Calculated properties

With r2SCAN + spin-orbit coupling, we obtain for p-type transport in Cu$_2$HgGeTeSe$_3$ (space group Cm, monoclinic) (remark: The undoped crystal's own electrons and holes change the coefficient by 10 μV/K or more up to 10¹⁹ per cm³ at 300 K, up to 10²⁰ at 600 K and up to 10²⁰ at 900 K, and the second set's often at heavier doping and lower temperature too. Those values, of which some even have their sign reversed, hang on the overlap, and on giving electrons and holes the same relaxation time. r2SCAN can close a real gap. HSE06 gives these bands a gap of 0.38 eV) a maximum power factor divided by relaxation time at room temperature of 10 ×10¹⁰ W/(m K² s), a maximum power factor divided by relaxation time at 600 K of 34 ×10¹⁰ W/(m K² s) and a maximum power factor divided by relaxation time at 900 K of 56 ×10¹⁰ W/(m K² s).
Calculations on Tl$_2$Sn$_2$S$_3$ (space group C2/c, monoclinic) with r2SCAN+rVV10 yield a phonon cutoff frequency of 300 cm⁻¹, a frequency of the highest longitudinal optical (LO) mode at the Γ point of 300 cm⁻¹, an average phonon frequency of 124 cm⁻¹, a Debye characteristic temperature from the first moment of the phonon spectrum of 238 K, a width of the widest forbidden frequency range between phonon bands of 15 cm⁻¹ and a phonon zero-point energy E$_{ZP}$ of 23.1 meV per atom.